Simulation summary

LDA predicts that ordered Ta0.5Nb0.5W in P2/m (remark: doubtful: it includes the strain energy of another functional's geometry) has an enthalpy of formation of -0.04 eV atom⁻¹.